Simulation summary

compound  case  functional  remark  VBM depth below the mean vacuum level of the two faces [eV]  mean electron affinity of the two faces [eV]  calculated E_gap (counting any surface states) [eV]
freestanding ZrO2 membrane with (111) faces and 5 cation layers, derived from the monoclinic P21/c polymorph  49 Å² surface cell, 2 H2O added to each of the top and bottom faces  one-shot HSE06 on r2SCAN+rVV10 orbitals and geometries  not checked against measurements; sensitive to the arrangement of H; the k-mesh can miss a band edge  7.57  2.11  5.46